Computed values

Formula & Symmetry & Case & Method & Remark & Result & measured \\
\hline
aluminum phosphide (AlP) & P4$_2$/mnm, #136 & ε$_{biax}$ = +3% in the (100) plane, all other strains zero & GW (G0W0@PBE) & - & theoretical smallest direct gap 2.408 eV & unstrained AlP (cubic, F-43m): smallest direct gap 3.6 eV (4.2 K, at Γ point) \\
Pb3SnO6 & R-3 & at 6 GPa & r²SCAN & without LO-TO splitting & highest Γ-point phonon frequency 719 cm^-1 & - \\